Compound & Symmetry & System & Functional & Density of states within about 0.2 eV of the Fermi energy [states/eV per atom] \\
\hline
CuSnAl2S5 & P3m1 & at 2 GPa & LDA & 0.321 \\
V$_{8}$CN & P4/mmm & pressure: 6 GPa & PBE & 1.259 \\
In$_{2}$CN & R$\bar{3}$m & - & PBE & 0.362 \\
SbFeO$_{3}$ & R3c & spin polarization neglected & r²SCAN & 0.635 \\